Task: estimate the DFT-r2SCAN result for the (11-20) facet of CoNiCu₄ intermetallic (P3m1) (7.5-Å-thick slab).
Answer: work function 4.38 eV

Q: What does r2SCAN+SOC give for the (10-11) facet of HfZr₂ intermetallic (P6/mmm) (10.0-Å-thick slab)?
A: The work function is 3.87 eV.

Q: What does BLYP give for the (10-10) surface of Y3IrNi2Al3 (P-62m) (6.0 Å film)?
A: The work function is 2.06 eV.

Q: What does DFT-PBEsol give for the (110) facet of palladium phosphide (Pd₄P) (I4₁/a) (5.4-Å-thick slab)?
A: The work function is 4.74 eV.

Q: What does r2SCAN+SOC give for the (100) facet of Ta₃Mo intermetallic (Pmma) (11.5-Å-thick slab)?
A: The work function is 4.79 eV.

Q: What does DFT-r2SCAN give for the (110) facet of L21 ErCu₂In (4.6-Å-thick slab)?
A: The work function is 3.19 eV.

Task: estimate the DFT-PBEsol result for the (100) facet of Ga₂Sn₂Bi intermetallic (I4/mmm) (7.7-Å-thick slab).
Answer: work function 4.06 eV

Task: estimate the BEEF-vdW result for the (010) facet of Sc₃Zn₄Al₂ intermetallic (C2/m) (8.6-Å-thick slab).
Answer: work function 4.33 eV

Task: estimate the DFT-r2SCAN result for a (010) film of TiNiCu2 (about 8 Å thick (on the ordered crystal's own axes)).
Answer: work function 4.11 eV

Task: estimate the optPBE-vdW result for the (110) facet of SrY₃In₂ intermetallic (Pmc2₁) (4.7-Å-thick slab).
Answer: work function 3.38 eV

Q: What does DFT (LDA) give for the (100) facet of Sr₂Ag₂In intermetallic (P4/mbm) (8.1-Å-thick slab)?
A: The work function is 2.20 eV.

Task: estimate the optB88-vdW result for the point defect Mn_Re in a sheet of ReOF₂ (sublattice concentration 1/8) (remark: doubtful).
Answer: work function 7.21 eV

Task: estimate the DFT-PBEsol result for a (001) slab of TaNb₁₁ intermetallic (around 15 angstroms thick, outermost niobium swapped out for titanium).
Answer: work function 3.39 eV

Task: estimate the DFT-r2SCAN result for the (110) facet of VPd₂Ag intermetallic (P4/mmm) (5.9-Å-thick slab).
Answer: work function 4.54 eV

Q: What does DFT-PBEsol give for the (110) facet of lutetium chromium oxide (LuCrO₄) (I4₁/amd) (9.9-Å-thick slab)?
A: The work function is 4.93 eV.

Q: What does DFT-r2SCAN give for the (010) facet of zirconium ruthenium palladium silicide (Zr₂Ru₃PdSi₃) (Amm2) (5.4-Å-thick slab)?
A: The work function is 3.84 eV.

Task: estimate the DFT-r2SCAN result for the (001) facet of B31 RhGe (12.9-Å-thick slab).
Answer: work function 4.58 eV

Task: estimate the r2SCAN+D3(BJ)-ATM result for the (001) facet of scandium indium nitride (Sc₂InN) (Cmcm) (11.2-Å-thick slab).
Answer: work function 3.33 eV

Q: What does DFT-PBEsol give for the (100) facet of MgPtGa₃ intermetallic (I4mm) (5.7-Å-thick slab)?
A: The work function is 4.09 eV.

Task: estimate the DFT-HSE06 result for the (010) surface of Sr3NiAg (C2/m) (8.2 Å film) (remark: doubtful: the cells may differ in a second way, such as a distortion that only some of them made, so their differences needn't come from the stated change).
Answer: work function 2.37 eV

Task: estimate the DFT (LDA) result for the (001) facet of NiCu₃ intermetallic (Pmmn) (8.6-Å-thick slab).
Answer: work function 5.24 eV

Task: estimate the TASK result for the (100) facet of Zr₂ZnAl intermetallic (I4/mmm) (10.7-Å-thick slab).
Answer: work function 3.53 eV

Q: What does DFT-r2SCAN give for the (101) facet of tungsten boride (W₂B) (I4/mcm) (3.6-Å-thick slab)?
A: The work function is 3.96 eV.

Q: What does r2SCAN+rVV10 give for a nanosheet of Sb₂CrS₆ (C2/m) (1-layer slab)?
A: The work function is 5.55 eV.

Q: What does BEEF-vdW give for a (110) slab of MnPt₂Al intermetallic (approximately 12 Å thick) (remark: not the ground state)?
A: The work function is 4.84 eV.

Q: What does DFT (LDA) give for the (100) facet of TlSe-type InGaSe₂ (12.1-Å-thick slab)?
A: The work function is 5.00 eV.

Task: estimate the EV93 result for the (110) facet of Ca₃Pd₄Bi₂ intermetallic (C2/m) (8.4-Å-thick slab).
Answer: work function 3.06 eV

Task: estimate the DFT-HSE06 result for the (110) surface of IrCoCuAl (F-43m) (8.2 Å film).
Answer: work function 4.67 eV

Task: estimate the DFT-PBEsol result for the (100) surface of PuOs2Si2 (I4/mmm) (6.1 Å film).
Answer: work function 4.39 eV

Q: What does AM05 give for the (11-20) facet of CoNiCu₃ intermetallic (R3m) (6.2-Å-thick slab)?
A: The work function is 4.26 eV.

Q: What does DFT-PBEsol give for the (001) facet of titanium nickel phosphide (TiNi₄P₂) (P4₂/mnm) (7.0-Å-thick slab)?
A: The work function is 4.81 eV.

Task: estimate the DFT-r2SCAN result for the (100) surface of AgSnBi (I4mm) (6.7 Å film).
Answer: work function 4.10 eV